Computed values

Task: estimate the SevenNet-0 (machine-learned potential) result for CaPb2O5 in P-1, No. 2.
Answer: K0 93 GPa

Task: estimate the PET-OMat-S (machine-learned potential) result for FePt2Pd in Pmmm.
Answer: K0 74 GPa

Task: estimate the PET-OMat-S (machine-learned potential) result for MgMn3SSe3 in P3m1 (on the lattice of MgZn3SSe3).
Answer: K0 59 GPa

Task: estimate the DFT (PBEsol) result for LiBa2CuO4 in P4/mmm, No. 123.
Answer: K0 91 GPa

Q: What does PET-MAD-S 1.6 (machine-learned potential) give for TaWTi3C5 in R3m?
A: The K0 is 244 GPa.

Q: What does DFT (PBEsol) give for LiLuNiSi in F-43m, No. 216?
A: The K0 is 112 GPa.

Q: What does DFT (PBEsol) give for Pd3Cu2 in R-3m?
A: The K0 is 190 GPa.

Task: estimate the DFT (PBEsol) result for HgMgSeTe in Pmn21.
Answer: K0 43 GPa

Task: estimate the CHGNet 0.3.0 (machine-learned potential) result for FeRuO4 in Imm2, No. 44.
Answer: K0 125 GPa

Q: What does SevenNet-0 (machine-learned potential) give for La10Ag8LiZn in I4/mmm?
A: The K0 is 47 GPa.

Q: What does MACE-MPA-0+D3(BJ) (machine-learned potential) give for LiCuBi2O2S2 in P-4m2, No. 115?
A: The K0 is 77 GPa.

Task: estimate the PET-MAD-S 1.6 (machine-learned potential) result for Nb6ZnBi2 in P-62m.
Answer: K0 130 GPa

Q: What does PET-OMat-S (machine-learned potential) give for Lu4FeMg3 in P4/mmm, No. 123?
A: The K0 is 48 GPa.

Task: estimate the DFT (PBEsol) result for Sc2O2Se in P-3m1.
Answer: K0 137 GPa

Q: What does SevenNet-0 (machine-learned potential) give for K2ZnGeSe4 in P4/nbm, No. 125?
A: The K0 is 19 GPa.

Q: What does PET-MAD-S 1.6 (machine-learned potential) give for Hf3Zr3RuSb2 in P-62m, No. 189?
A: The K0 is 112 GPa.